Calculated properties

Substitutional Br on the Te site ($\mathrm{Br_{Te}}$) (site 2 of 2) in In$_{2}$CaTe$_{4}$ (Cccm, #66) (1-in-16 replacement) was studied in r2SCAN+D3(BJ)-ATM (remark: doubtful: it includes the strain energy of another functional's geometry), where its ΔE$_{sub}$ equals -0.37 eV.
Within hybrid DFT (HSE06), Si substituting for Zn in ZnV2O4 (I41/amd) (1 in 4) (remark: not the ground state) is found to have a DOS within ~0.4 eV of E$_{F}$ of 0.042 states/eV per atom, an electron spin polarization in an energy window around E$_{F}$ of 99.99 %, a M$_{tot}$ per cell of 18 μ_B and a maximum local spin moment of 2.135 μ_B.
Substitutional Mn on the Zr site ($\mathrm{Mn_{Zr}}$) (12-fold site) in Zr$_{5}$Te$_{4}$ (I4/m, #87) (1-in-15 replacement) was studied in hybrid DFT (HSE06), where its DOS within ~0.4 eV of E$_{F}$ equals 0.474 states/eV per atom, its electron spin polarization in an energy window around E$_{F}$ equals -5.83 %, its M$_{tot}$ per cell equals 3.31 μ_B and its maximum local spin moment equals 4.369 μ_B.
Within DFT (PBEsol), Co4Cu (R-3m) is found to have a bulk modulus K of 223 GPa.
Substitutional Ni on the vanadium site ($\mathrm{Ni_{V}}$) (12-fold site) in V$_{3}$B$_{2}$ (P4/mbm, #127) (doped with 16.7% nickel) was studied in DFT (r2SCAN), where its DOS within ~0.4 eV of E$_{F}$ equals 0.575 states/eV per atom.
Within DFT (r2SCAN), a neutral Cu vacancy defect ($\mathrm{Vac_{Cu}}$) (next to 1 Au, 1 Cu and 6 Sn) in Sn$_{6}$InCu$_{3}$Au$_{2}$ (Cm, #8) (36-atom supercell) is found to have an average outward displacement of the defect's nearest neighbors of -0.047 Å and a largest displacement of a host atom of 0.111 Å.
A neutral S vacancy defect ($\mathrm{Vac_{S}}$) (site 1 of 6) in WNbS$_{3}$Se (P3m1, #156) (48-atom cell, μ$_{i}$ = μ$_{i}$(pure element)) was studied in r2SCAN+rVV10, where its energy of formation equals 3.95 eV.
Ag$_{3}$Ni$_{2}$PtO$_{6}$ (C2/m, #12) was studied in hybrid DFT (HSE06), where its maximum local spin moment equals 1.502 μ_B.
Within MACE-MPA-0 (machine-learned potential), Hf substituting for Ti (site 2 of 2) in Al4Ti3C6 (R-3m) (1 in 12) is found to have a ΔE$_{sub}$ of -0.53 eV.
Within r2SCAN+D3(BJ), the (010) face of Bi$_{5}$Y$_{6}$Te (C2/m, #12) (film thickness 19.8 Å) is found to have a surface formation energy of 1.25 J m⁻².
Within DFT (r2SCAN), the (110) surface of Pt3Ni (Pmmm) (4.4 Å film) is found to have a total magnetic moment per atom of 0.53 μB per atom.
Within hybrid DFT (HSE06), the (010) face of RuTa$_{2}$Sc (Immm, #71) (film thickness 9.0 Å) is found to have a work function Φ of 4.49 eV.
Within DFT (r2SCAN), BiHgRbBr$_{6}$ (P312, #149) is found to have a volume of 39.3 A^3/atom.
S substituting for Te in VPt2Se4Te2 (C2/m) (1 in 6) was studied in r2SCAN+D3(BJ), where its unit-cell parameter a equals 6.374 Å, its b lattice parameter equals 11.13 Å, its length of lattice vector c equals 5.691 Å, its average distance from the dopant site to its 3 nearest neighbors equals 2.382 Å and its lattice volume change on a per-atom basis equals -0.795 %.
The (101) face of Mo$_{5}$Nb$_{4}$Ti (P4/mmm, #123) (film thickness 12.5 Å) was studied in BEEF-vdW (remark: doubtful: it includes the strain energy of another functional's geometry), where its surface formation energy equals 2.93 J m⁻².
The (100) face of In$_{2}$La$_{4}$O (I4/mmm, #139) (film thickness 12.2 Å) was studied in DFT (r2SCAN), where its DOS within ~0.2 eV of E$_{F}$ equals 0.846 states/eV per atom.
The (11-20) surface of LiRuO3 (R3c) (5.0 Å film) was studied in MS-PBEl (remark: doubtful: it includes the strain energy of another functional's geometry), where its surface formation energy equals 0.98 J m⁻².
Within PET-OMat-S (machine-learned potential), substitutional Au on the Pd site ($\mathrm{Au_{Pd}}$) in Pd$_{2}$Ta (Immm, #71) (1-in-18 replacement) is found to have a ΔE$_{sub}$ of 0.39 eV.
Within DFT (r2SCAN), a neutral Zn vacancy (site 1 of 3) in Mg2CdZn3S6 (Cm) (48-atom cell) is found to have an average outward displacement of the defect's nearest neighbors of 0.083 Å and a largest displacement of a host atom of 0.145 Å.
Within DFT (PBEsol), the (11-20) surface of MnPbTeO6 (P312) (10.2 Å film) (remark: not the ground state) is found to have a surface formation energy of 1.05 J m⁻².
Within MVS, a free-standing 2D crystal of TeSe$_{2}$ (C2/m, #12) (N = 4 layers) is found to have a conduction band minimum below the vacuum level of 3.98 eV.
Rb$_{3}$KCl$_{8}$F$_{4}$ (I4/mmm, #139) was studied in DFT (LDA) (remark: doubtful: it includes the strain energy of another functional's geometry), where its mixing energy relative to RbCl$_{2}$F and KCl$_{2}$F in the P4/mmm structure equals 0.273 meV per atom.
Substitutional Sb on the Te site ($\mathrm{Sb_{Te}}$) (next to 3 Na, 1 Sr and 2 Th) in ThSrNa$_{2}$Te$_{4}$ (P2/m, #10) (1-in-16 replacement) was studied in MACE-MPA-0 (machine-learned potential), where its ΔE$_{sub}$ equals 1.63 eV.
Within r2SCAN+rVV10, Ag$_{3}$Au$_{2}$ (Immm, #71) is found to have a DOS within ~0.2 eV of E$_{F}$ of 0.248 states/eV per atom.
H substituting for O (site 2 of 2) in YBiV2O8 (I-4m2) (12.5% H) was studied in PBEsol+U, where its M$_{tot}$ per cell equals 1 μ_B and its maximum local spin moment equals 0.948 μ_B.
Substitutional Cs on the Ba site ($\mathrm{Cs_{Ba}}$) in Sn$_{3}$Zn$_{6}$Ba$_{2}$ (P31m, #157) (1-in-6 replacement) was studied in hybrid DFT (HSE06), where its DOS within ~0.4 eV of E$_{F}$ equals 0.208 states/eV per atom.
Substitutional Sb on the S site ($\mathrm{Sb_{S}}$) (site 5 of 8) in Zn$_{5}$Hg$_{2}$CdS$_{8}$ (P3m1, #156) (1-in-24 replacement) was studied in MS-B86bl (remark: doubtful: it includes the strain energy of another functional's geometry), where its ΔE$_{sub}$ equals 2.66 eV.
A slab cut parallel to the (11$\bar{2}$0) plane of NiCoFe$_{3}$ (roughly 7 angstroms thick) was studied in DFT (PBEsol) (remark: not the ground state), where its work function Φ equals 4.21 eV.
Within DFT (r2SCAN), Y2ZrSb3 (I4/mmm) is found to have a unit-cell parameter a of 4.299 Å, a length of lattice vector c of 18.18 Å, a D$_{calc}$ of 6.269 g/cm^3, a mean nearest-neighbor separation of 2.994 Å and a min. internuclear distance of 2.948 Å.
The (010) face of Mg$_{3}$SSe$_{2}$ (Cc, #9) (film thickness 12.4 Å) was studied in TASK, where its theoretical band gap equals 4.96 eV.
Ir$_{3}$Ti$_{3}$Si$_{2}$Ge (P$\bar{6}$, #174) was studied in DFT (r2SCAN), where its formation energy equals -0.97 eV per atom.
Within DFT (PBEsol), substitutional Cu on the In site ($\mathrm{Cu_{In}}$) (11-fold site) in In$_{3}$Ni$_{2}$ (P$\bar{3}$m1, #164) (1-in-18 replacement) (remark: doubtful: the average over energy may be far from the value at the Fermi level itself, and can even change the other way) is found to have a DOS within ~0.4 eV of E$_{F}$ of 0.380 states/eV per atom.